DFT results

formula & space group & system & theory & substitution energy [eV] \\
\hline
GaPdY$_{2}$ & P2$_{1}$/m & Cu-for-Pd substitution, 1 in 8 & PET-OMat-S (machine-learned potential) & 1.3 \\
NaLi2AsO4 & Pmn2_1 & substitutional phosphorus impurity at the oxygen site (site 2 of 3), 1/16 substitution & HSE06 & 5.5 \\